First-principles data

* Pd2Se3 in Pbcn, (010) surface, film 9.8 angstroms in thickness: HSE06 DOS near E_F (about ±0.2 eV) 0.416 states/eV per atom
* Ca3Ga3PtSn2 in P-62m, (10-10) surface, film 6.2 angstroms in thickness: r2SCAN DOS near E_F (about ±0.2 eV) 0.714 states/eV per atom
* Hf3Te2 in I4/mmm, ultrathin sheet, thickness of 3 layers: vdW-DF3-opt2 DOS near E_F (about ±0.2 eV) 0.555 states/eV per atom
* CCrMo in P3m1, (11-20) surface, film 5.9 angstroms in thickness: HSE06 DOS near E_F (about ±0.2 eV) 0.431 states/eV per atom, spin polarization around the Fermi energy 13.54 %, highest spin moment of any atom 2.363 μ_B
* scheelite-type KO4Ru, (100) surface, film 8.5 angstroms in thickness: PBEsol DOS near E_F (about ±0.2 eV) 0.709 states/eV per atom, spin polarization around the Fermi energy 79.27 %, highest spin moment of any atom 0.610 μ_B
* NbPd2 in I4/mmm, (110) surface, 9.4 Å film: SCAN+rVV10 DOS near E_F (about ±0.2 eV) 0.650 states/eV per atom
* IrSnSrZn in R3m, (11-20) surface, film 4.4 angstroms in thickness: PBEsol (remark: doubtful) DOS near E_F (about ±0.2 eV) 0.537 states/eV per atom
* Ag4CoSc5 in P4/mmm, (110) surface, film 4.6 angstroms in thickness: HSE06 DOS near E_F (about ±0.2 eV) 0.552 states/eV per atom, highest spin moment of any atom 1.765 μ_B
* Ti3AuAl2 in Cmmm: r2SCAN DOS near E_F (about ±0.2 eV) 0.930 states/eV per atom
* Co2Ga4RuY in R-3m: LDA DOS near E_F (about ±0.2 eV) 0.546 states/eV per atom
* Cu2PdSc2 in P4/mbm, (101) surface, film 12.3 angstroms in thickness: HSEsol DOS near E_F (about ±0.2 eV) 0.566 states/eV per atom
* ZrCuSn in Pnma, (010) surface, 8.6 Å film: r2SCAN DOS near E_F (about ±0.2 eV) 0.603 states/eV per atom
* CLaSc in Pmmn: PBEsol DOS near E_F (about ±0.2 eV) 1.082 states/eV per atom, polycrystalline shear modulus in the Voigt-Reuss-Hill approximation 21.15 GPa, polycrystalline Young's modulus (Hill) 54.64 GPa, Poisson's ratio (Hill) 0.292, v_L (polycrystal) 3.836 km/s, isotropic aggregate V_S 2.081 km/s
* Al3Cu2Ni2 in R3m, (11-20) surface, film 5.4 angstroms in thickness: r2SCAN DOS near E_F (about ±0.2 eV) 0.550 states/eV per atom
* AsGaHf4N2 in P-6m2, (11-20) surface, film 8.2 angstroms in thickness: r2SCAN+SOC DOS near E_F (about ±0.2 eV) 0.474 states/eV per atom
* YCo2AlC in Cmcm, (100) surface, 7.6 Å film: r2SCAN+rVV10 DOS near E_F (about ±0.2 eV) 0.728 states/eV per atom
* Ag3Cu2Al2 in R3m, (11-20) surface, 7.0 Å film: r2SCAN+SOC DOS near E_F (about ±0.2 eV) 0.269 states/eV per atom
* Se6VZr2 in R-3, ultrathin sheet, thickness of 2 layers: rVV10 DOS near E_F (about ±0.2 eV) 0.536 states/eV per atom, spin polarization around the Fermi energy 85.40 %, highest spin moment of any atom 1.252 μ_B
* Ag3AuBa3, (100)-oriented slab, with a thickness of about 11 Å, orientation given in the ordered crystal's own axes: r2SCAN DOS near E_F (about ±0.2 eV) 0.593 states/eV per atom
* Ir5Rh4 in I4/mmm, (001) surface, film 5.7 angstroms in thickness: vdW-DF (remark: doubtful) DOS near E_F (about ±0.2 eV) 1.460 states/eV per atom
* D019 Ti3In in P63/mmc, (10-10) surface, 10.1 Å film: HSE06 DOS near E_F (about ±0.2 eV) 0.867 states/eV per atom
* BIr, (100)-oriented slab, roughly 8 Å in thickness, outermost Ir sites occupied by Pt: r2SCAN DOS near E_F (about ±0.2 eV) 0.322 states/eV per atom
* Fe2Ni5 in C2/c, (001) surface, film 12.7 angstroms in thickness: r2SCAN DOS near E_F (about ±0.2 eV) 0.894 states/eV per atom, spin polarization around the Fermi energy -66.79 %, highest spin moment of any atom 3.299 μ_B
* CaYPt2 in P4/mmm, (110) surface, 7.3 Å film: vdW-DF-C09 (remark: doubtful) DOS near E_F (about ±0.2 eV) 0.565 states/eV per atom